Calculated properties

compound & system & theory & remark & Ir-F distance at the transition state (a bond that the reaction forms) [Å] & Ir-F distance at the transition state (a bond that the reaction breaks) [Å] & lower bound on the transition state's imaginary frequency [cm-1] \\
\hline
Ir(111) with 1.0×10¹⁴ F/cm² on its terrace & etch step *IrF2 + *F → IrF3(g) (the Ir is an adatom, and takes F from the terrace), lateral cell area of 1.02 nm² & r2SCAN+rVV10 & the saddle may be that of another motion & 2.94 & 1.95 & 33 \\